DFT results

According to r2SCAN+rVV10 on rev-vdW-DF2 geometries, an ordered monolayer of the phosphonic acid C11H26NO3P (R-PO(OH)2 → RPO3H* + ½ H2, R = 11-aminoundecyl) on bare Al(111) surface (4.84 molecules per square nanometre, with 1 in the computational cell) (remark: not checked against measurements) has a work function of the bare surface of 4.21 eV.